Compound, Symmetry, measured, Theory, Result
cubic Mg3ZnS4, P-43m, -, Boltzmann equation in r2SCAN, "fractional contribution of intermode tunnelling to κ_ph at T = 300 K from the phonon Boltzmann equation in r2SCAN 1.53 %; lattice thermal conductivity anisotropy ratio κ_max/κ_min at 300 K (BTE, r2SCAN) 1.00; lowest principal lattice thermal conductivity at 300 K from the phonon Boltzmann equation with r2SCAN force constants 17.72 W/mK; average phonon broadening relative to mode frequency at 300 K from the BTE with the r2SCAN functional 0.78 %; mean phonon thermal conductivity at 300 K calculated with the r2SCAN functional 17.7 W/mK"
high-temperature clinoenstatite (magnesium metasilicate), C2/c, "MgSiO3 (enstatite, Pbca): thermal conductivity 4.34 W/(m K) (293 K)", Boltzmann equation in r2SCAN, "fractional contribution of intermode tunnelling to κ_ph at T = 300 K from the phonon Boltzmann equation in r2SCAN 7.44 %; lattice thermal conductivity anisotropy ratio κ_max/κ_min at 300 K (BTE, r2SCAN) 1.93; lowest principal lattice thermal conductivity at 300 K from the phonon Boltzmann equation with r2SCAN force constants 6.26 W/mK; mode-averaged phonon linewidth normalized by frequency at 300 K with the r2SCAN meta-GGA 1.5 %; isotropic average of the lattice thermal conductivity tensor at 300 K (Boltzmann transport, r2SCAN meta-GGA) 8.42 W/mK"
chalcopyrite zinc silicon diarsenide, -, thermal conductivity 14 W/(m K) (298 K), Boltzmann equation in r2SCAN, "fractional contribution of intermode tunnelling to κ_ph at T = 300 K from the phonon Boltzmann equation in r2SCAN 0.72 %; lattice thermal conductivity anisotropy ratio κ_max/κ_min at 300 K (BTE, r2SCAN) 1.08; minimum over directions of the r2SCAN lattice thermal conductivity (LTC) at 300 K 20.9 W/mK; average phonon broadening relative to mode frequency at 300 K from the BTE with the r2SCAN functional 0.46 %; isotropic average of the lattice thermal conductivity tensor at 300 K (Boltzmann transport, r2SCAN meta-GGA) 22.01 W/mK"
orthorhombic lithium indium disulfide, -, thermal conductivity 0.076 W/(cm K), Boltzmann equation in r2SCAN, "fractional contribution of intermode tunnelling to κ_ph at T = 300 K from the phonon Boltzmann equation in r2SCAN 1.54 %; lattice thermal conductivity anisotropy ratio κ_max/κ_min at 300 K (BTE, r2SCAN) 1.22; lowest principal lattice thermal conductivity at 300 K from the phonon Boltzmann equation with r2SCAN force constants 5.95 W/mK; average phonon broadening relative to mode frequency at 300 K from the BTE with the r2SCAN functional 1.19 %; mean phonon thermal conductivity at 300 K calculated with the r2SCAN functional 6.43 W/mK"
trigonal Bi4SnTe7, P-3m1, -, Boltzmann equation in r2SCAN+rVV10, "fractional contribution of intermode tunnelling to κ_ph at T = 300 K from the phonon Boltzmann equation in r2SCAN 13.85 %; lattice thermal conductivity anisotropy ratio κ_max/κ_min at 300 K (BTE, r2SCAN) 2.86; lowest principal lattice thermal conductivity at 300 K from the phonon Boltzmann equation with r2SCAN force constants 0.57 W/mK; average phonon broadening relative to mode frequency at 300 K from the BTE with the r2SCAN functional 2.54 %; r²SCAN+rVV10 κ_l,avg at T = 300 K 1.29 W/mK"
cubic yttrium platinum antimonide, F-43m, -, Boltzmann equation in r2SCAN, "fractional contribution of intermode tunnelling to κ_ph at T = 300 K from the phonon Boltzmann equation in r2SCAN 1.14 %; lattice thermal conductivity anisotropy ratio κ_max/κ_min at 300 K (BTE, r2SCAN) 1.00; lowest principal lattice thermal conductivity at 300 K from the phonon Boltzmann equation with r2SCAN force constants 4.18 W/mK; average phonon broadening relative to mode frequency at 300 K from the BTE with the r2SCAN functional 1.27 %; mean phonon thermal conductivity at 300 K calculated with the r2SCAN functional 4.2 W/mK"
rhombohedral Mg2Co3AlS8, R-3m, -, Boltzmann equation in r2SCAN, "fractional contribution of intermode tunnelling to κ_ph at T = 300 K from the phonon Boltzmann equation in r2SCAN 1.49 %; lattice thermal conductivity anisotropy ratio κ_max/κ_min at 300 K (BTE, r2SCAN) 1.08; lowest principal lattice thermal conductivity at 300 K from the phonon Boltzmann equation with r2SCAN force constants 17.30 W/mK; average phonon broadening relative to mode frequency at 300 K from the BTE with the r2SCAN functional 0.51 %; mean phonon thermal conductivity at 300 K calculated with the r2SCAN functional 18.3 W/mK"
CNAS (Ca3Al3NbSi2O14), -, -, Boltzmann equation in r2SCAN, "fractional contribution of intermode tunnelling to κ_ph at T = 300 K from the phonon Boltzmann equation in r2SCAN 44.00 %; lattice thermal conductivity anisotropy ratio κ_max/κ_min at 300 K (BTE, r2SCAN) 1.24; lowest principal lattice thermal conductivity at 300 K from the phonon Boltzmann equation with r2SCAN force constants 1.69 W/mK; mode-averaged phonon linewidth normalized by frequency at 300 K with the r2SCAN meta-GGA 3.9 %; isotropic average of the lattice thermal conductivity tensor at 300 K (Boltzmann transport, r2SCAN meta-GGA) 1.83 W/mK"
orthorhombic LiInTeS, I212121, -, Boltzmann equation in r2SCAN+rVV10, "fractional contribution of intermode tunnelling to κ_ph at T = 300 K from the phonon Boltzmann equation in r2SCAN 1.45 %; lattice thermal conductivity anisotropy ratio κ_max/κ_min at 300 K (BTE, r2SCAN) 1.27; lowest principal lattice thermal conductivity at 300 K from the phonon Boltzmann equation with r2SCAN force constants 4.08 W/mK; average phonon broadening relative to mode frequency at 300 K from the BTE with the r2SCAN functional 1.45 %; isotropic average of the lattice thermal conductivity tensor at 300 K (Boltzmann transport, r2SCAN meta-GGA) 4.57 W/mK"
Na3BP2, P21/c, -, Boltzmann equation in r2SCAN, "fractional contribution of intermode tunnelling to κ_ph at T = 300 K from the phonon Boltzmann equation in r2SCAN 36.23 %; lattice thermal conductivity anisotropy ratio κ_max/κ_min at 300 K (BTE, r2SCAN) 1.37; lowest principal lattice thermal conductivity at 300 K from the phonon Boltzmann equation with r2SCAN force constants 0.87 W/mK; average phonon broadening relative to mode frequency at 300 K from the BTE with the r2SCAN functional 5.56 %; mean phonon thermal conductivity at 300 K calculated with the r2SCAN functional 0.996 W/mK"
X2-lutetium monosilicate, -, "thermal conductivity 5.3 W/(m K) (monoclinic C, single crystal)", Boltzmann equation in r2SCAN, "fractional contribution of intermode tunnelling to κ_ph at T = 300 K from the phonon Boltzmann equation in r2SCAN 11.03 %; lattice thermal conductivity anisotropy ratio κ_max/κ_min at 300 K (BTE, r2SCAN) 1.15; minimum over directions of the r2SCAN lattice thermal conductivity (LTC) at 300 K 3.20 W/mK; average phonon broadening relative to mode frequency at 300 K from the BTE with the r2SCAN functional 1.83 %; isotropic average of the lattice thermal conductivity tensor at 300 K (Boltzmann transport, r2SCAN meta-GGA) 3.51 W/mK"
Sc2TeS2, Immm, -, Boltzmann equation in r2SCAN+rVV10, "fractional contribution of intermode tunnelling to κ_ph at T = 300 K from the phonon Boltzmann equation in r2SCAN 2.34 %; lattice thermal conductivity anisotropy ratio κ_max/κ_min at 300 K (BTE, r2SCAN) 1.72; lowest principal lattice thermal conductivity at 300 K from the phonon Boltzmann equation with r2SCAN force constants 4.66 W/mK; average phonon broadening relative to mode frequency at 300 K from the BTE with the r2SCAN functional 3.26 %; isotropic average of the lattice thermal conductivity tensor at 300 K (Boltzmann transport, r2SCAN meta-GGA) 6.68 W/mK"
orthorhombic BaIn2Sb4, Pnma, "thermal conductivity 1.7 W/(m K) (298 K, total, ingot sample, p-type)", Boltzmann equation in r2SCAN+rVV10, "fractional contribution of intermode tunnelling to κ_ph at T = 300 K from the phonon Boltzmann equation in r2SCAN 11.65 %; lattice thermal conductivity anisotropy ratio κ_max/κ_min at 300 K (BTE, r2SCAN) 2.58; lowest principal lattice thermal conductivity at 300 K from the phonon Boltzmann equation with r2SCAN force constants 0.62 W/mK; average phonon broadening relative to mode frequency at 300 K from the BTE with the r2SCAN functional 1.81 %; r²SCAN+rVV10 κ_l,avg at T = 300 K 1.03 W/mK"
Cu2ZnSiTe2Se2, Fmm2, -, Boltzmann equation in r2SCAN+rVV10, "fractional contribution of intermode tunnelling to κ_ph at T = 300 K from the phonon Boltzmann equation in r2SCAN 1.65 %; lattice thermal conductivity anisotropy ratio κ_max/κ_min at 300 K (BTE, r2SCAN) 1.22; lowest principal lattice thermal conductivity at 300 K from the phonon Boltzmann equation with r2SCAN force constants 5.38 W/mK; average phonon broadening relative to mode frequency at 300 K from the BTE with the r2SCAN functional 1.76 %; isotropic average of the lattice thermal conductivity tensor at 300 K (Boltzmann transport, r2SCAN meta-GGA) 5.89 W/mK"
tetragonal In2SnTe, I-42d, -, Boltzmann equation in r2SCAN, fractional contribution of intermode tunnelling to κ_ph at T = 300 K from the phonon Boltzmann equation in r2SCAN 2.15 %; average phonon broadening relative to mode frequency at 300 K from the BTE with the r2SCAN functional 1.88 %
monoclinic Na5NbO5, C2/c, -, Boltzmann equation in r2SCAN, "fractional contribution of intermode tunnelling to κ_ph at T = 300 K from the phonon Boltzmann equation in r2SCAN 15.85 %; maximum-to-minimum directional phonon thermal conductivity ratio at 300 K from the r²SCAN functional 1.38; minimum over directions of the r2SCAN lattice thermal conductivity (LTC) at 300 K 2.77 W/mK; mode-averaged phonon linewidth normalized by frequency at 300 K with the r2SCAN meta-GGA 3.2 %; isotropic average of the lattice thermal conductivity tensor at 300 K (Boltzmann transport, r2SCAN meta-GGA) 3.21 W/mK"